DFT results

formula  case  functional  remark  result
bare Ru(0001)  S atom (in C6H5S; bonded to C, and to 2 Ru of the surface) of reacted PhSH (split into C6H5S (on Ru) and H (on Ru)), coverage 0.99 per nm²  RPBE ΔSCF on r2SCAN+rVV10 geometries  its lab check passed, but had no case like this; other products may be lower  core-level S 2p3/2 binding energy (from the Fermi level, calibrated to one measured line) 162.45 eV
amorphous SiO2 with 4.1 OH per nm²  S atom (in a molecule with no bond to the surface; bonded to 3 O and C) of intact adsorbed MeSO3H, coverage 0.69 per nm²  PBEsol ΔSCF on r2SCAN+rVV10 geometries  its lab check passed, but had no case like this; one small patch, and a learned potential made the glass; the surface is metastable, as it has a lower form  core-level S 2p3/2 binding energy (from the vacuum level of the adsorbate-free surface, calibrated to one measured line) 173.92 eV